Y2TeS2 in Pnma by HSE => formation energy per atom -2.05 eV/atom
Mg4ZnSe5 in R3m by HSEsol => formation energy per atom -1.29 eV/atom
MgBeSn2P4 in I-4 by r2SCANh => formation energy per atom -0.34 eV/atom
GePN₃ in P2₁, monoclinic by r²SCAN => formation energy per atom -0.28 eV/atom
Ti₄BN₂ in Cmcm, orthorhombic by r²SCAN => formation energy per atom -1.41 eV/atom
ScPdZn in Pnma, orthorhombic by r²SCAN => formation energy per atom -0.72 eV/atom
Li₃Sr₃Cd in Imm2, orthorhombic by r²SCAN => formation energy per atom -0.08 eV/atom
Ag₂GaBO₄ in Pc, monoclinic by r2SCAN+rVV10 => formation energy per atom -1.51 eV/atom